Calculated properties

Formula  Symmetry  System  lab value  Method  Remark  Result
tetragonal Ga4PtIr3  P4/mmm, tetragonal  -  -  N12  -  DOS within ~0.4 eV of EF 0.263 states/eV per atom
orthorhombic BiSr5As2  Fmmm, orthorhombic  As-site Zn (Zn(As)), site fraction 1/8  -  DFT-PBEsol  -  substitution energy E_sub 3.1 eV
zinc-blende ZnTe  -  -  band gap 2.26 eV (cubic, 300 K)  HSE06@PBE  -  calculated direct band gap 2.102 eV
rhombohedral OsLi2Cl6  R-3, rhombohedral  Li-site Zn (Zn(Li)), site fraction 1/8  -  DFT-r2SCAN  -  DOS within ~0.4 eV of EF 0.294 states/eV per atom; spin polarization near the Fermi level -97.42 %; net spin magnetization integrated over the cell 7 Bohr magnetons; largest local spin magnetic moment μ_spin 1.179 Bohr magnetons
orthorhombic Ga4InTe7  Pmn21, orthorhombic  -  -  DFT-r2SCAN  -  lattice parameter a 17.30 Å; b-axis length 7.023 Å; lattice parameter c 6.894 Å
Ca2MnBr6  C2/m  sheet, 2 layers  -  DFT-HSE06  -  electron effective mass 0.94 m0
hexagonal PtLuAs  P63/mmc, hexagonal  As-site Si (Si(As)), 8.33% Si substitution  -  DFT-HSE06  -  DOS within ~0.4 eV of EF 0.220 states/eV per atom
monoclinic In7VSe8  Cm, monoclinic  distant pair  -  r²SCAN+D3(BJ)  -  shortest V–V distance 5.341 Å
monoclinic Al5GaMn4  C2/m, monoclinic  -  -  DFT-r2SCAN  -  shortest nearest-neighbor distance 2.536 Å
rhombohedral ZrBi2SrO6  R3, rhombohedral  Bi-site Ge (Ge(Bi)) (site 2 of 2), site fraction 1/8  -  DFT-r2SCAN  doubtful  calculated largest energy gap near the Fermi level 2.129 eV
trigonal Al3GaN2P2  P3m1, trigonal  -  -  HISS  -  calculated direct band gap 0.471 eV; hole conductivity effective mass (directional harmonic mean) 0.405 m0
trigonal Al6P5Sb  P3m1, trigonal  P-site Si (Si(P)) (site 5 of 5), site fraction 1/15  -  DFT-r2SCAN  -  substitution energy E_sub 2.0 eV